r²SCAN+rVV10 gives neutral V_N in Sr₇Pb₂Ta₂N₆ (C2) an E_vac (most electronegative element) of 3.65 eV and a M_tot(with vacancy) − M_tot(pristine) of 0.00 μB.

r²SCAN gives neutral V_C in ScTiC₂ (R-3m) an E_vac (most electronegative element) of -0.93 eV and a M_tot(with vacancy) − M_tot(pristine) of 0.00 μB.

r²SCAN predicts that neutral V_C in HfMoC₂ (P6₃/mmc) has an E_vac (most electronegative element) of 1.80 eV and a M_tot(with vacancy) − M_tot(pristine) of 1.85 μB.

r²SCAN predicts that a neutral O vacancy in SiO2 (C2/m) has an E_vac (most electronegative element) of 5.65 eV and a M_tot(with vacancy) − M_tot(pristine) of 0.00 μB.